{"compound": "m-HfO₂", "system": "substitutional In impurity at the Hf site, charge 0, spin 1/2, about C1 symmetry, nucleus: O with 2 Hf at 2.03 to 2.08 Å and 1 In at 2.09 Å, 2.72 Å from the atom with the most spin", "method": "HSE", "remark": "a lower, rearranged state exists", "principal component of A(¹⁷O) with the smallest absolute value [MHz]": -1.04, "¹⁷O HFC principal value Aii (second largest in magnitude) [MHz]": -1.06, "largest-magnitude principal value of the ¹⁷O hyperfine tensor [MHz]": -16.9, "core-polarization contribution to the ¹⁷O isotropic hyperfine coupling constant [MHz]": 4.30}
{"compound": "low quartz (SiO₂)", "system": "substitutional Mg impurity at the Si site, charge -1, spin 1/2, about C1 symmetry, nucleus: O with 2 Si at 1.61 to 1.62 Å, 2.58 Å from the atom with the most spin", "method": "HSE", "remark": "HSE06, which gave the structure, may spread the hole too far", "principal component of A(¹⁷O) with the smallest absolute value [MHz]": 7.55, "¹⁷O HFC principal value Aii (second largest in magnitude) [MHz]": 7.60, "largest-magnitude principal value of the ¹⁷O hyperfine tensor [MHz]": -21.3, "core-polarization contribution to the ¹⁷O isotropic hyperfine coupling constant [MHz]": 7.85}